Simulation summary

We ran HSE06 on a complex of a substitutional S impurity at the C site and a substitutional S impurity at the C site (S(C)–S(C)) in 4H-silicon carbide (4H polytype, charge +1, spin 1/2, on the hexagonal site of C and the quasi-cubic site of C, about Cs symmetry, nucleus: Si with 3 C at 1.84 to 1.86 Å and 1 S at 2.29 Å, with the most spin) (remark: the isotropic part lacks core polarization) and found that its principal ²⁹Si hyperfine value (smallest in size) is -49.2 MHz, its principal ²⁹Si hyperfine value (middle in size) is -49.2 MHz and its principal ²⁹Si hyperfine value (largest in size) is -143 MHz.
We ran HSE06 on a complex of a N vacancy defect and a substitutional In impurity at the Ga site (Vac(N)–In(Ga)) in gallium nitride (lowest formation energy configuration for each q) (remark: not checked against measurements) and found that its transition level above valence band (+1/0) is 3.08 eV, its pressure coefficient of the transition level's height above the valence band (+1/0) is -2 meV/GPa and its pressure coefficient of the transition level's depth below the conduction band (+1/0) is 41 meV/GPa.
We ran rev-vdW-DF2 on Ir(CH₂CHCH₂)(CO)₃* → Ir(CH₂CHCH₂)(CO)₂* + CO* on CH₂CHCH₂/Ir(211) (CH₂CHCH₂ precoverage = 2.2 nm⁻²) (supercell area of 1.82 nm²) (remark: this method missed its lab check on clean surfaces' barriers) and found that its energy of the transition state relative to the gas-phase reactant is -3.17 eV.
We ran B2GP-PLYP-D3(BJ)//ωB97X-D3(BJ) on gaseous NbF5(NCMe) (name: (acetonitrile)pentafluoroniobium) (remark: not checked against measurements; the ion may have a lower form) and found that its adiabatic electron affinity (the anion is in loosely held pieces) is 1.46 eV.
When the reaction Cu(acac)* → Cu vacancy + Cu(acac)(g) at a top Cu atom (originally bonded to 3 Cl) on CuCl (110) (1.60 nm² supercell) is calculated with ωB97M-V//r²SCAN+rVV10 (remark: not checked against measurements; the whole slab distorted, so it may not be the real surface), the desorption energy of the etch product is 2.26 eV.
When an O atom (bonded to 2 In and 2 Zn; 3.37 Å from the defect) at interstitial H (charge +1; as a hydroxyl; nearest metals Zn at 2.4 Å, Zn at 2.5 Å, Zn at 2.6 Å, Zn at 2.7 Å and In at 2.7 Å) in amorphous In-Zn mixed oxide with a molar In-to-Zn ratio of 1:2 is calculated with LAK on r²SCAN geometries (remark: such values missed their lab check; a learned potential made the glass; the sign means little, as η is near 1), the quadrupole coupling C_Q of ¹⁷O is -1.66 MHz.
We ran r²SCAN on 3C-SiC (F-43m) with Mg on 1.56% of the Si sites (7.6×10²⁰ cm⁻³) (periodic array of neutral dopants, at the undoped r2SCAN lattice, no spin-orbit coupling) (remark: not checked against measurements; the valence band edge is ill-defined) and found that its calculated mean energy of the second-lowest minority-spin impurity band in the gap (above the valence band edge) is 0.54 eV, its calculated bottom of the second-lowest minority-spin impurity band in the gap (above the valence band edge) is 0.47 eV, its calculated top of the second-lowest minority-spin impurity band in the gap (above the valence band edge) is 0.60 eV, its filling of the second-lowest minority-spin impurity band in the gap is 3 %, its share on Mg of the second-lowest minority-spin impurity band in the gap is 5 % and its share on Mg's neighbors of the second-lowest minority-spin impurity band in the gap is 43 %.
We ran rev-vdW-DF2 on SiH₄ adsorbed on the I-precovered (5.6 nm⁻²), Si-terminated (112) surface of tetragonal MoSi₂ (supercell area of 1.24 nm²) (remark: this method missed its lab check on clean surfaces; the surface itself rearranges; the search may have missed a lower arrangement of the layer) and found that its adsorption energy (negative if bound) is -0.22 eV and its change in adsorption energy from the clean surface (positive if weaker) is 0.00 eV.
We ran rev-vdW-DF2 on the band of the Ge-O stretch of OH bonded to Ge (one mode per cell) at the reacting site before the step Ge-O-H* + HfCl4 → Ge-O-HfCl3* + HCl (earlier: GeCl4 binds at O-H and loses Cl as HCl, then H2O replaces the grafted group's Cl with OH, releasing HCl (three times)) on hydroxylated (101) face of α-cristobalite SiO₂ with 4.9 OH nm⁻² present as single silanols (1.6 nm² surface cell) and found that its mean length of the stretching bonds is 1.773 Å.
When an ordered monolayer of the alkyne C12H5F17 (R-C≡CH → RCC* + ½ H2, R = 1H,1H,2H,2H-perfluorodecyl) on bare Ru(0001) (2.27 molecules per nm², 1 per cell) is calculated with r²SCAN+rVV10 on rev-vdW-DF2 geometries (remark: not checked against measurements), the reaction energy per molecule (from the uncoated surface and the gas, negative if favourable) is -3.56 eV and the work function of the uncoated surface is 5.16 eV.
We ran ωB97M-V/C-PCM//B3LYP-D4 on aqueous-phase scission of the indium–nitrogen bond in In(OH)₂(H₂O)-NHIn(OH)₂(H₂O) (a molecular model for InN) by the HF₂⁻ ion (extra explicit waters: 3, etchant: 1 M, path: new group binds to the metal first) (remark: this method missed its lab check; the change with temperature is unreliable; the metal has fewer neighbors than in many solids, so may react far more easily than its film; the metal may hold too few waters; ωB97M-V's barriers on metals are below measured ones; forms with a further bridge, which can be much lower, were left out) and found that its log10 of the Eyring rate per bond in s⁻¹ (80 °C, 1 mol/L of etchant) is 4.3.
We ran r²SCAN+rVV10 on the etch step F(g) → F (on its neighbour Si), with none of the surface's bonds parted, though Ge-Si is stretched to 3.0 Å (the first reaction of F• near the Ge-Si back bond of (*Si)2(*SiF)GeF) on Si0.5Ge0.5(100)-(2×1), with one F on each dimer atom (near the site: one Si atom starts bonded to Si at 2.35, Ge at 2.39, Ge at 2.40, Ge at 2.40 Å, 1.22 nm² cell) (remark: its electronic state is in doubt; one random arrangement of the alloy) and found that its length of the new Si-F bond in the product is 1.64 Å.
We ran r²SCAN on a complex of an O vacancy defect and a substitutional La impurity at the Hf site (Vac(O)–La(Hf)) in HZO in Pc (polar orthorhombic phase, Hf and Zr in alternate (001) planes, charge -1, on the O site with 2 Hf at 2.04 to 2.13 Å and 1 Zr at 2.17 Å, atom: Zr with 6 O at 2.06 to 2.30 Å, 2.2 Å from the defect) (remark: the vacancy's electrons may be shared out unevenly) and found that its Bader charge of Zr (ground state) is 2.09 e and its change in the Bader charge of Zr (from the perfect crystal) is -0.58 e.
We ran r²SCAN+rVV10 on the reaction O-Zr(NMe2)3* + H2O → O-Zr(NMe2)2(OH)* + HNMe2 (co-reactant's ligand exchange; following O-H* + Zr(NMe2)4 → O-Zr(NMe2)3* + HNMe2; the grafted Zr is bonded to two O and one OH of the surface) on hydroxylated m-HfO₂(001) (7.6 bridging OH nm⁻²) (cell area 1.06 nm²) (remark: this method missed its lab check on barriers; a higher saddle may lie on the way; a lower path may exist; the barrier may be largely the molecule's release from another site) and found that its activation barrier (from the adsorbed state) is 0.69 eV, its transition-state energy (relative to the separated reactants) is -0.39 eV and its reverse barrier (from the adsorbed products) is 1.18 eV.
When an N atom (in C2H6N; bonded to 2 C, and to 2 W of the surface) of the adsorbed product of the step Ti(NMe2)4 → Ti(NMe2)3* + NMe2* on (110) surface of tungsten with a 2×1 superstructure of oxygen in threefold hollows at half-monolayer coverage (at a coverage of 0.88/nm²) is calculated with PBEsol ΔSCF on r²SCAN+rVV10 geometries (remark: its lab check passed, but had no case like this; the product may have lower forms), the core-level N 1s binding energy (from the Fermi level, calibrated to one measured line) is 398.71 eV.
When one extra Ir atom in amorphous SiC:H containing 42% H (charge state 0, averaged over cells) is calculated with r²SCAN (remark: the glass is a bond-switching model; charge or spin leaves the guest in some cells), the net spin moment (at the transition state of migration) is 1 μB, the distance from Ir to its nearest atom (at the transition state of migration) is 1.67 Å and the strain energy of the glass (at the transition state of migration) is 6.08 eV.
We ran RPBE on r²SCAN geometries on Sn migration by the vacancy mechanism in Re in P63/mmc (on Re's site, paired with a vacancy of Re) (remark: the same calculation in r2SCAN missed its lab check on differences between solutes) and found that its activation energy of diffusion with equilibrium vacancies is 4.48 eV and its activation energy of diffusion at a fixed vacancy concentration is 1.35 eV.
We ran ωB97M-V//r²SCAN+rVV10 on the reaction Al(SCH3)* + 2 F* → Al vacancy + AlF2(SCH3)(g) at a top Al atom (originally bonded to 3 O and 3 F) on fluorinated alpha-Al₂O₃(0001), 15.3 F/nm² (1.37 nm² supercell) (remark: not checked against measurements) and found that its desorption energy of the etch product is 3.82 eV.
When gaseous BEt (name: ethylboron) is calculated with G0W0@ωB97X-D3(BJ)//ωB97X-D3(BJ), the binding energy of occupied level 1 (counted from the highest, with levels of like energy grouped) is 8.7 eV, the binding energy of occupied level 2 (counted from the highest, with levels of like energy grouped) is 13.6 eV, the binding energy of occupied level 3 (counted from the highest, with levels of like energy grouped) is 14.1 eV, the binding energy of occupied level 4 (counted from the highest, with levels of like energy grouped) is 16.2 eV and the binding energy of occupied level 5 (counted from the highest, with levels of like energy grouped) is 16.2 eV.
When B–O bond scission by HF(aq) in the B(OH)₂-OSi(OH)₃ cluster model of borosilicate glass (explicit solvation by 2 further H2O, 1 mol dm⁻³ etchant, by an associative mechanism) is calculated with ωB97M-V/C-PCM//B3LYP-D4 (remark: this method missed its lab check), the Gibbs energy barrier at 25 °C (largest rise from the reactants or any minimum reached first) is 62.4 kJ/mol and the log10 of the Eyring rate per bond in s⁻¹ (25 °C, 1 mol/L of etchant) is 1.9.
When the reaction Hf-O + NH3 → Hf-NH2 + H-O of one molecule with one Hf-O bond in a-La₂Hf₂O₇ (search over bonds of this kind, lowest result) is calculated with PBE0-D3(BJ) on r²SCAN+rVV10 geometries (remark: barely checked against measurements; a learned potential made the glass; probably about 0.2 eV too low, to judge by coupled cluster on molecules; the search is unsure in glasses with a metal; the attacked bond doesn't fully break; a higher saddle may lie on the way), the transition-state energy (relative to the free gas and the empty glass) is 0.60 eV.
We ran r²SCAN+rVV10 on a substitutional Sb impurity at the Zn site (Sb(Zn)) in tetragonal MgZnSe₂ in P-4m2 (ordered phase of the alloy) and found that its distance from the Sb atom to its nearest neighbour, Se (charge 0) is 2.72 Å, its displacement of the Sb atom from the lattice site (charge 0) is 0.80 Å, its distance from the Sb atom to its nearest neighbour, Se (charge -1) is 2.76 Å and its displacement of the Sb atom from the lattice site (charge -1) is 0.94 Å.
We ran optB88-vdW on rev-vdW-DF2 geometries on an ordered monolayer of the thiol C2H6S (R-SH → RS* + H*, R = ethyl, H* on a surface anion) on wurtzite ZnO, clean (10-10) surface (4.47 molecules/nm², 3 per cell) (remark: this kind of calculation missed its lab check; such changes were mostly too negative) and found that its change in work function on coating (the step in the vacuum level, with no band bending) is -0.83 eV.
We ran harmonic transition-state theory on RPBE//rev-vdW-DF2 on the reaction Rh(acac)(cod)* → Rh(cyclo[CH2CH2CHCHCH2CHCHCH])(acac)* + H* on Rh(211) precovered with 11.2 B per nm² (1.78 nm² cell, acac: acetylacetonate, cod: 1,5-cyclooctadiene) (remark: the barrier may be far too high, as the path may not begin at the reactant's lowest pose; may be too fast, as any rise to the separated fragments isn't counted) and found that its log10 of the reaction probability per collision from the gas (300 °C) is -20.3.